Calculated properties

DFT-r2SCAN predicts that Al₂O₇Si₂ [P2₁/c] has a bulk modulus of 186 GPa.